DFT results

Crystal & Case & Functional & Remark & Transition-state energy (relative to the separated reactants) [eV] & Activation barrier (from the adsorbed state) [eV] & Reaction energy (from the separated reactants to the adsorbed products) [eV] & Reaction energy (from the separated reactants to the separated products) [eV] \\
\hline
amorphous Si3N4 surface with 4.3 NH2 nm⁻² and 4.3 NH nm⁻² & reaction [C5HF6O2]* + Ru(tmm)(CO)3 → [C5HF6O2]Ru(tmm)(CO)2* + CO (Ru(tmm)(CO)3 = tricarbonyl(trimethylenemethane)ruthenium) at a full inhibitor layer of hexafluoroacetylacetone (enol) (bound by Hhfac + NH2* → C5HO2F6* + NH3; 1.7 per nm²), less one molecule per cell,, supercell area of 1.16 nm² & ωB97M-V//r2SCAN+rVV10 & not checked against measurements; its edge-sharing tetrahedra may be unusually reactive; one patch of a glass that a learned potential made; the slab has a lower form & 1.03 & 1.86 & 0.46 & 0.69 \\